Computed values

r2SCAN gives a Si dangling bond (backed by two Si and one O) near the interface of SiO2 on Si(001) (1.2 Å into the Si from interface 1, total charge 0, reaction: Si-F + H2O → Si-OH + HF) (remark: one path at one site in one model; not checked against measurements) a forward activation energy of 1.55 eV, a back-reaction barrier, Eb,rev of 1.10 eV and a ΔE_rxn of 0.44 eV.
RPBE gives an unsaturated bond on a Si atom bonded to three C atoms, close to the interface of SiO2 on the polar faces of 4H-SiC, model 3 (0.6 Å into the 4H-SiC from interface 1, the Si face, (0001), of 4H-SiC against SiO2, total charge 0, reaction: Si• + H2O → Si-OH + H) (remark: one path at one site in one model; the released atom ends up bonded, not free; the top is that of the reactants' approach, before the bond breaks; not checked against measurements) a forward activation energy of 0.04 eV and a back-reaction barrier, Eb,rev of 1.97 eV.
HISS gives a regular Si-O bond near the interface of HfO2/nitrided SiO2 on Si(001) (1.4 Å into the amorphous SiO2 from interface 2, the first interface of SiO2 with HfO2, total charge 0, reaction: Si-O + H2O → Si-OH + H-O) (remark: one path at one site in one model; the reactants have a lower arrangement; not checked against measurements) a forward activation energy of 1.05 eV and a ΔE_rxn of 0.67 eV.
r2SCAN gives a Si₂Ge≡Si• centre near the HfO2/SiO2/Si0.75Ge0.25(001) interface, Si0.75Ge0.25 pseudomorphically strained to Si (0.4 Å into the Si0.75Ge0.25 from interface 1, the upper (001) face of Si0.75Ge0.25 against SiO2, total charge 0, reaction: Si-H + H′2 → Si-H′ + HH′) (remark: one path at one site in one model; more than one step, with one saddle converged; the same calculation in HSE06 missed its lab check) a forward activation energy of 2.74 eV and a back-reaction barrier, Eb,rev of 2.40 eV.